DFT results

formula & symmetry & system & theory & remark & CBM effective mass [m_0] \\
\hline
TaSbO$_{5}$ & I4mm, No. 107 & - & PBEsol & - & 0.93 \\
manganese gallate (MnGa$_{2}$O$_{4}$) & Fd$\bar{3}$m, No. 227 & +3% uniaxial strain along [110], other dimensions held & PBEsol & - & 0.25 \\
scheelite-type sodium lanthanum tungstate & I$\bar{4}$, No. 82 & +3% uniaxial strain along [001] & PBE & - & 1.78 \\
Ga$_{3}$PAs$_{2}$ & Cm, No. 8 & +1.2% uniaxial strain along [001] & GLLB-SC & - & 0.06 \\
ordered Hf$_{0.25}$Ti$_{0.75}$O$_{2}$ & C222, No. 21 & +1.5% uniaxial strain along [100] & PBEsol & - & 0.65 \\
BiSbS3 & C2 & +3% biaxial strain in the (001) plane & r²SCAN+D4 & doubtful: the k-points may have missed a band edge, or a crossing of bands & 0.66 \\
MgGe$_{2}$ZrO$_{5}$ & P3m1, No. 156 & +0.75% biaxial strain in the (0001) plane & LDA & doubtful & 0.71 \\
ordered Cd$_{0.25}$Zn$_{0.75}$O & Cm, No. 8 & - & PBEsol & doubtful: the gap is so narrow that the bands may be inverted & 0.07 \\
trigonal selenium & P3$_{2}$21, No. 154 & -2.25% uniaxial strain along [11-20], other dimensions held & PBE+D3(BJ) & - & 0.09 \\
ordered Ga$_{0.5}$In$_{0.5}$CuO$_{2}$ & P$\bar{3}$m1, No. 164 & - & r²SCAN+D3(BJ) & - & 0.49 \\
BAl$_{3}$P$_{2}$As$_{2}$ & P3m1, No. 156 & - & optB88-vdW & - & 0.14 \\
Fe$_{2}$BiAlO$_{6}$ & R3, No. 146 & - & r2SCAN & - & 1.78 \\
SnBaN$_{2}$C$_{2}$S$_{2}$Cl$_{2}$ & Pm, No. 6 & -0.8% biaxial strain in the (001) plane & PBEsol & - & 0.86 \\
SnPt2S6 & P-31m & +1% biaxial strain in the (0001) plane & rev-vdW-DF2 & - & 0.80 \\
ordered GaSe$_{0.875}$S$_{0.125}$ & P3m1, No. 156 & -3.6% biaxial strain in the (0001) plane, other dimensions held & PBE+D3(BJ) & - & 0.50 \\
LiBiTiSnO6 & R3 & +0.75% uniaxial strain along [11-20] & r2SCAN & doubtful & 2.75 \\
AgSbS2 & R3m & - & PBEsol & doubtful & 0.72 \\
GeSi$_{2}$C$_{3}$ & P6$_{3}$mc, No. 186 & -0.8% biaxial strain in the (11-20) plane & GFN1-xTB (tight binding) & - & 0.61 \\
O3-ScNaO$_{2}$ & - & - & mBJ & - & 1.56 \\
InAl$_{2}$N$_{3}$ & P$\bar{3}$m1, No. 164 & +2% biaxial strain in the (0001) plane & LDA & - & 0.33 \\
Al$_{3}$LuO$_{6}$ & R3, No. 146 & +0.75% biaxial strain in the (11-20) plane & PBE & - & 0.36 \\
VTaO$_{5}$ & P2$_{1}$/m, No. 11 & - & PBEsol & doubtful & 2.97 \\
Al2AsSb & R3m & -1.6% biaxial strain in the (0001) plane & PBE+D3 & - & 0.09 \\
Al$_{6}$P$_{3}$As$_{2}$Sb & C2, No. 5 & - & PBE & - & 0.28 \\